DFT results

- YbCuSi [P63/mmc, no. 194]: DFT-r2SCAN visible light transmittance of a 10 nm film 39 %, hyperbolic bandwidth 0.00 eV, absorptive part ε_2 of the interband dielectric function averaged from 800 to 2500 nm 40
- Ir3Te2Se4 [C2/m]: DFT-r2SCAN visible light transmittance of a 10 nm film 30 %, hyperbolic bandwidth 0.12 eV, absorptive part ε_2 of the interband dielectric function averaged from 800 to 2500 nm 13
- Y6SbS5 [C2/m, no. 12]: DFT-r2SCAN visible light transmittance of a 10 nm film 76 %, hyperbolic bandwidth 0.00 eV, absorptive part ε_2 of the interband dielectric function averaged from 800 to 2500 nm 23
- AgSnSe2 [R-3m, no. 166]: DFT-r2SCAN visible light transmittance of a 10 nm film 30 %, hyperbolic bandwidth 0.00 eV, absorptive part ε_2 of the interband dielectric function averaged from 800 to 2500 nm 1.2
- AuTi3N2 [P63/mmc]: DFT-r2SCAN visible light transmittance of a 10 nm film 23 %, hyperbolic bandwidth 0.00 eV, absorptive part ε_2 of the interband dielectric function averaged from 800 to 2500 nm 45
- La5P4Te [Immm]: r²SCAN+rVV10 visible light transmittance of a 10 nm film 48 %, hyperbolic bandwidth 0.00 eV, absorptive part ε_2 of the interband dielectric function averaged from 800 to 2500 nm 1.3
- SrCuBi2 [P4/nmm]: r²SCAN+rVV10 visible light transmittance of a 10 nm film 64 %, hyperbolic bandwidth 0.38 eV, absorptive part ε_2 of the interband dielectric function averaged from 800 to 2500 nm 20
- SrCaN [C2/m, no. 12]: r²SCAN+rVV10 visible light transmittance of a 10 nm film 63 %, hyperbolic bandwidth 0.91 eV, absorptive part ε_2 of the interband dielectric function averaged from 800 to 2500 nm 0.19